BiScBr6 in R-3, #148 by r²SCAN+rVV10 → theoretical density 4.98 g/cm^3, energy relative to competing phases 50 meV/atom, cohesive energy 3.29 eV atom⁻¹
Th2O3Se in P4/nmm by r²SCAN+rVV10 → theoretical density 9.76 g/cm^3, energy relative to competing phases 4 meV/atom, cohesive energy 7.75 eV atom⁻¹
CaAlB4 in P6/mmm, #191 by r2SCAN meta-GGA → theoretical density 3.05 g/cm^3, energy relative to competing phases 231 meV/atom, cohesive energy 5.27 eV atom⁻¹, DOS(E_F) 0.14 per eV per atom
Ti3S4 in P63/m, #176 by r2SCAN meta-GGA → theoretical density 3.40 g/cm^3, energy relative to competing phases -20 meV/atom, cohesive energy 5.36 eV atom⁻¹, DOS(E_F) 0.27 per eV per atom [measured: Ti3S4 (phase not stated): density = 3.75 g/cm³]
Nb5Pt3 in C2, #5 by r2SCAN meta-GGA → theoretical density 12.88 g/cm^3, energy relative to competing phases 56 meV/atom, cohesive energy 6.68 eV atom⁻¹, DOS(E_F) 0.76 per eV per atom
Sr2PtN in Cmcm, #63 by rev-vdW-DF2 → theoretical density 7.02 g/cm^3, energy relative to competing phases 166 meV/atom, DOS(E_F) 0.34 per eV per atom
KNa2BP2 in P42/mnm by r²SCAN+rVV10 → theoretical density 1.74 g/cm^3, energy relative to competing phases 56 meV/atom, cohesive energy 3.21 eV atom⁻¹
GaTaTe4 in Cmc21, #36 by HSE06+D3 → theoretical density 8.23 g/cm^3, energy relative to competing phases 72 meV/atom